Calculated properties

MACE-MPA-0 (machine-learned potential) gives RuZrSr$_2$O$_6$ in P4/mmm (remark: not the ground state) an elastic stiffness c44 of 60.93 GPa.